Simulation summary

When orthorhombic AuIn$_2$ in Pnma is calculated with DFT-LDA, the electronic DOS in a window of about ±0.4 eV centered on the Fermi energy is 0.398 states/eV per atom.
We ran BLYP on rhombohedral Zn$_7$Zr$_6$ in R$\bar{3}$m and found that its electronic DOS in a window of about ±0.4 eV centered on the Fermi energy is 0.926 states/eV per atom.
We ran TM on MnCo2Sn in Fm-3m and found that its electronic DOS in a window of about ±0.2 eV centered on the Fermi energy is 0.337 states/eV per atom, its average v$_F$ is 5.224 10⁵ m/s, its spin polarization P close to the Fermi level is 80.71 % and its maximum spin magnetic moment on a single atom is 3.159 μ_B. When it is measured, the ordered moment is 3.6 μB (L2_1, for Mn).
When rhombohedral AsBGaP in R3m is calculated with BEEF-vdW, the compression modulus is 91 GPa.
We ran GGA-PBEsol on LaAg5Se4 in C2/m and found that its average volume per atom is 23 Å³ per atom.
We ran PET-OMat-S (machine-learned potential) on tetragonal Ga$_2$GeIr$_4$SiSr$_4$ in I4mm and found that its second-order elastic constant C$_{44}$ is 24.15 GPa, its Poisson's ratio (Hill) is 0.189, its longitudinal wave velocity of the polycrystalline aggregate is 3.250 km/s, its v$_t$ (polycrystal) is 2.012 km/s and its θ$_D$ from elastic constants is 229.7 K.
We ran HISS on Fe3Pt4In in Pmmm (on the lattice of Fe3Pt4Al) and found that its electronic DOS in a window of about ±0.2 eV centered on the Fermi energy is 0.267 states/eV per atom, its spin polarization P close to the Fermi level is -30.85 % and its maximum spin magnetic moment on a single atom is 3.435 μ_B.
We ran CAM-B3LYP on ScNi2TaO6 in R3 and found that its second-order elastic constant C$_{33}$ is 300.6 GPa, its second-order elastic constant C$_{44}$ is 95.00 GPa, its maximum spin magnetic moment on a single atom is 1.724 μ_B, its Poisson's ratio (Hill) is 0.300, its longitudinal wave velocity of the polycrystalline aggregate is 6.888 km/s and its v$_t$ (polycrystal) is 3.683 km/s.
When rhombohedral La$_2$Ni$_3$Pt in R$\bar{3}$m is calculated with MACE-MPA-0 (machine-learned potential), the isotropic shear modulus μ (Hill approximation) is 29.09 GPa, the Hill Young's modulus E$_H$ is 79.85 GPa, the second-order elastic constant C$_{11}$ is 152.3 GPa, the second-order elastic constant C$_{12}$ is 84.76 GPa, the second-order elastic constant C$_{13}$ is 81.05 GPa and the second-order elastic constant C$_{33}$ is 141.3 GPa.
When tetragonal HfMoSi$_4$Zr$_4$ in P4/m is calculated with MACE-MPA-0 (machine-learned potential), the average volume per atom is 18 Å³ per atom.
We ran PET-OMAD-S (machine-learned potential) on Ba4AsI5 in Immm and found that its average volume per atom is 45 Å³ per atom.
We ran r²SCAN on tetragonal AgLa$_2$Sm in I4/mmm (remark: not the ground state) and found that its net magnetic moment μ is 2.0 μB/atom.